Calculated properties

According to HSE06, a neutral vacant O site in W₂TiCs₂TeO₁₂ [C2/m, No. 12] (O-rich conditions) has a defect formation energy of 1.6 eV.

At the r2SCAN+U level, a neutral vacant O site in MnSiAs₂O₆ [P1̄, No. 2] (O-rich conditions) shows a defect formation energy of 3.4 eV.

According to r2SCAN+rVV10, a neutral vacant Te site in Tm₁₂SbTe₂₀ [P2/m, No. 10] (Te-rich conditions) has a defect formation energy of 0.3 eV.

According to r²SCAN, a neutral vacant O site in RuTiO₄ [Cmmm, No. 65] (O-rich conditions) has a defect formation energy of 3.8 eV.

According to r²SCAN, a neutral Mo vacancy in W16Mo15Ru [Immm] (Mo-rich) has a defect formation energy of 3.0 eV.

At the r2SCAN+rVV10 level, a neutral vacant I site in BiSr₃I₃ [Pm3̄m, No. 221] (I-rich conditions) shows a defect formation energy of 3.8 eV.

At the r²SCAN level, a neutral vacant Ni site in Pd₃Ni₂ [C2/c, No. 15] (Ni-rich conditions) shows a defect formation energy of 1.1 eV.

According to r²SCAN, a neutral vacant Pt site in half-Heusler GaPtTa (Pt-rich conditions) has a defect formation energy of 4.7 eV.

According to r2SCAN+U, a neutral vacant O site in FeAl₈As₉O₃₆ [C2, No. 5] (O-rich conditions) has a defect formation energy of 2.9 eV.

According to r2SCAN+rVV10, a neutral vacant Te site in CuLu₂CsTeSe₃ [Cmcm, No. 63] (Te-rich conditions) has a defect formation energy of 2.4 eV.

At the r²SCAN level, a neutral vacant N site in KB₄CN₃ [P6₃/mmc, No. 194] (N-rich conditions) shows a defect formation energy of 7.3 eV.

According to r²SCAN, a neutral Cu vacancy in CuAu3Be4 [R3] (Cu-rich) has a defect formation energy of 0.9 eV.

At the r²SCAN level, a neutral vacant Hf site in Hf₂Sb [C2/m, No. 12] (Hf-rich conditions) shows a defect formation energy of 2.1 eV.

According to r²SCAN, a neutral Sn vacancy in MgSnI4 [P21/m] (Sn-rich) has a defect formation energy of 2.0 eV.

At the r²SCAN level, a neutral vacant Ti site in AlPd₅Ni₄Ti₂ [P4/mmm, No. 123] (Ti-rich conditions) shows a defect formation energy of 3.8 eV.

At the r²SCAN level, a neutral vacant O site in AlSc₃O₆ [R3̄, No. 148] (O-rich conditions) shows a defect formation energy of 7.0 eV.